Simulation summary

r2SCAN predicts that Zr4Ti2BSb2 [Amm2] has a theoretical electronic band gap of 0.00 eV. mBEEF gives CoTi [Pm-3m] a density of states within about 0.4 eV of the Fermi energy of 0.620 states/eV per atom, a spin polarization around the Fermi energy of 54.12 % and a maximum spin magnetic moment on a single atom of 1.317 μ_B. LDA gives a 2D sheet of SnAsTe3 [R3m] (3-layer slab) an E_vac − EF of 5.10 eV. r2SCAN gives Sc4Ru2ZnGa [R-3m] a density of states within about 0.2 eV of the Fermi energy of 0.523 states/eV per atom.